{"formula": "tetragonal Fe₂Ni₅W", "sg": "I4/mmm, #139", "xc": "DFT (PBEsol)", "formation energy from the elements [eV/atom]": 0.0}
{"formula": "Mn2Ir", "sg": "Fd-3m", "xc": "BEEF-vdW", "formation energy from the elements [eV/atom]": 0.0}
{"formula": "triclinic Mn₆Ni₄PdPt₃", "sg": "P1, #1", "xc": "PET-OMat-S (machine-learned potential)", "remark": "not the ground state", "formation energy from the elements [eV/atom]": -0.1}
{"formula": "ZrGe3", "sg": "Cmcm", "xc": "HSE06 hybrid DFT", "formation energy from the elements [eV/atom]": -0.4}